With LDA, we obtain for selenium on the sulfur site in pyrite copper disulfide (1 of 16 replaced) a lattice constant a of 5.679 Å, a mean distance from the doped site to its nearest neighbour of 2.176 Å and a change in volume per atom of 1.182 %.
Calculations on a neutral vacancy on the sulfur sublattice in tungstenite (tungsten disulfide) [P6_3/mmc, No. 194] (24-atom host supercell) with r2SCAN+D3(BJ) yield a mean outward shift of the defect site's first shell of neighbours of -0.043 Å and a largest shift of a host atom of 0.049 Å.
Calculations on the rock salt lithium bromide (001) surface (slab thickness = 16.2 Å) with PET-OMat-S (machine-learned potential) yield a surface energy of 0.1 J/m2.
Calculations on the In5N2P3 (11-20) surface [R3m, No. 160] (slab thickness = 3.9 Å) with r²SCAN yield a mean distance to the nearest neighbour of 2.236 Å, a distance between the film's outermost nuclei of 2.934 Å and a shortest distance between two atoms of 2.063 Å.